crystal & space group & method & result \\
\hline
As$_2$GaNa$_2$ & C2/m & DFT (r2SCAN) & colour CIELAB (L*) 65; colour CIELAB (a*) -2; colour CIELAB (b*) -4; colour CIELAB (C*) 4 \\
Br$_4$InTlZn & P2$_1$/m & r²SCAN+rVV10 & hole mass (at 4° from c) 0.87 m_e; hole mass (along b) 1.1 m_e; hole mass (at 4° from the normal to the bc plane) 2.1 m_e \\
BeInF3 & Pnma & DFT (r2SCAN) & mean Bader charge (Be) 1.78 e; mean Bader charge (In) 0.94 e; mean Bader charge (F) -0.91 e \\
Pt6AgSn & P4/mmm & DFT (r2SCAN) & colour CIELAB (L*) 84; colour CIELAB (a*) 0.00; colour CIELAB (b*) 5; colour CIELAB (C*) 5 \\
PdSr$_4$ & I4/mmm & r²SCAN+rVV10 & states at the Fermi level 0.72 per eV per atom \\
Cs2TlIF2 & P4/mmm & r²SCAN+rVV10 & nearest neighbours (Tl–F) 2.53 Å; nearest neighbours (Cs–F) 3.12 Å; nearest neighbours (Tl–I) 3.82 Å \\
LaMgAuSi2 & I-4m2 & DFT (r2SCAN) & interband ε2 (0.5 eV) 23; interband ε2 (0.75 eV) 16; interband ε2 (1 eV) 23; interband ε2 (1.25 eV) 16; interband ε2 (1.5 eV) 19; interband ε2 (2 eV) 17 \\
BiMnO3 & C2/c & r²SCAN+U & electron mass (at 28° from the normal to the ab plane) 0.63 m_e; electron mass (along b) 1.2 m_e; electron mass (at 28° from a) 6.2 m_e \\
Co12Pt17 & I-43m & DFT (r2SCAN) & magnetic moment 1.10 μB per atom \\
cubic struvite analogue CsMgAsO$_4$·6H$_2$O & - & DFT (r2SCAN) & mean Bader basin volume (Cs) 41.9 Å³; mean Bader basin volume (Mg) 4.6 Å³; mean Bader basin volume (H) 1.6 Å³; mean Bader basin volume (As) 7.9 Å³; mean Bader basin volume (O) 18.1 Å³ \\
Au$_4$Cu$_8$Ga & Pmm2 & DFT (r2SCAN) & formation energy 0.02 eV per atom \\
Cu$_2$S$_4$SnZn & Pmn2$_1$ & DFT (r2SCAN) & electron density of states mass 0.13 m_e; effective density of conduction states at 300 K 1.2e+18 per cm³; distance to the next conduction band 0.48 eV; hole mass 0.88 m_e; hole density of states mass 1.2 m_e; effective density of valence states at 300 K 3.3e+19 per cm³ \\
Ga$_2$H$_6$O$_7$Rb$_2$ & Aea2 & DFT (r2SCAN) & formation energy -1.55 eV per atom \\
Br$_2$CdClK & P2$_1$/m & hybrid DFT (HSE06) & calculated least direct gap 4.37 eV; calculated band gap with spin-orbit coupling 4.23 eV \\
Bi$_6$O$_{20}$SrV$_4$ & P$\bar{1}$ & DFT (r2SCAN) & gap slope with pressure -66.8 meV/GPa; calculated gap slope with log volume 3.22 eV; calculated least direct gap slope with log volume 1.56 eV; hydrostatic bulk modulus 48.3 GPa \\
HfS$_4$Sc$_2$ & Cmmm & DFT (r2SCAN) & unscreened plasma energy of free electrons 4.28 eV; least unscreened plasma energy over polarisations 3.93 eV; lowest plasmon 1.95 eV; width of clear window above plasmon 0.00 eV; sunlight absorbed by an opaque piece 56 %; daylight through a 10 nm film 86 % \\
AgAsSeS & Pm & DFT (r2SCAN) & absorption of a small sphere in water (400 to 700 nm) 11 μm²/μm³; absorption of a small sphere in water (700 to 1350 nm) 3.2 μm²/μm³ \\
AgAuTe & F$\bar{4}$3m & DFT (r2SCAN) & interband ε2 (0.5 eV) 21; interband ε2 (0.75 eV) 29; interband ε2 (1 eV) 21; interband ε2 (1.25 eV) 14; interband ε2 (1.5 eV) 10; interband ε2 (2 eV) 8.2 \\
SrAgIn6 & P4/mmm & DFT (r2SCAN) & wavelength (dip in reflectance) 560 nm; reflectance (dip in reflectance) 64 % \\
Pb2OsO5(OH) & Cm & DFT (r2SCAN) & nearest neighbours (O–H) 0.98 Å; nearest neighbours (Os–O) 1.74 Å; nearest neighbours (Pb–O) 2.45 Å \\
KVO$_2$(SeO$_4$)·3H$_2$O & P2$_1$ & DFT (r2SCAN) & distance to the next valence band 0.00 eV \\
CrGe$_2$NaO$_6$ pyroxene & - & r²SCAN+U & magnetic moment 0.30 μB per atom \\
BaF$_9$Mn$_2$Rb$_3$ & P$\bar{3}$m1 & r²SCAN+U shifted to the HSE06 gap & refractive index at long wavelengths 1.47; electronic permittivity 2.17; refractive index at 589 nm 1.48; birefringence at long wavelengths 0.011; birefringence at 589 nm 0.011; Abbe number 78 \\
Na4AuSn & Fmmm & DFT (r2SCAN) & formation energy -0.27 eV per atom \\
A15 GeV$_3$ & - & DFT (r2SCAN) & mean spins with what they induce (V) 0.16 μB \\
AlMg$_2$Rh$_4$Si & P4/mmm & DFT (r2SCAN) & interband ε2 (0.5 eV) 19; interband ε2 (0.75 eV) 18; interband ε2 (1 eV) 22; interband ε2 (1.25 eV) 24; interband ε2 (1.5 eV) 24; interband ε2 (2 eV) 18 \\
CaHfZn & P4/nmm & DFT (r2SCAN) & reflectance (450 nm) 51 %; reflectance (550 nm) 51 %; reflectance (633 nm) 57 %; reflectance (650 nm) 59 % \\
Au$_6$HfNb$_2$ & R$\bar{3}$m & DFT (r2SCAN) & reflectance (450 nm) 54 %; reflectance (550 nm) 61 %; reflectance (633 nm) 62 %; reflectance (650 nm) 62 % \\
AuCaIn & Pnma & DFT (r2SCAN) & plasma frequency 3.81 eV; rms Fermi velocity 5.99 ×10⁵ m/s; resistivity times mean free path 21.7 ×10⁻¹⁶ Ω m²; lowest plasma frequency 3.17 eV; highest plasma frequency 4.22 eV; resistivity times mean free path along best axis 17.6 ×10⁻¹⁶ Ω m² \\
Au$_3$La$_4$Pd & Pmm2 & DFT (r2SCAN) & elastic constant (C44) 22.5 GPa; elastic constant (C55) 7.0 GPa; elastic constant (C66) 21.9 GPa \\
Bi$_2$GeHf$_6$ & P$\bar{6}$2m & DFT (r2SCAN) & colour CIELAB (L*) 82; colour CIELAB (a*) -8; colour CIELAB (b*) 13; colour CIELAB (C*) 15 \\
MnReF6 & R-3 & hybrid DFT (HSE06) & calculated band gap 4.10 eV \\